initially bare Mo(110), then modified (added N: 3.6 per nm²), recoil ejection of Mo from the surface, kick along the outward normal to the Mo atom, which has 10 Mo-Mo and 1 Mo-N bonds to the surface and lies 1.08 Å below the highest atom, 0.84 nm² cell at 0 K, one trajectory after a recoil of 11.49 eV; r²SCAN molecular dynamics; force pulling the Mo back (at 10.65 fs): 3.76 eV/Å; force pulling the Mo back (at 22.99 fs): 2.28 eV/Å; force pulling the Mo back (at 36.33 fs): 2.32 eV/Å; force pulling the Mo back (at 48.32 fs): 2.67 eV/Å; force pulling the Mo back (at 64.24 fs): 2.72 eV/Å; force pulling the Mo back (at 81.08 fs): 2.91 eV/Å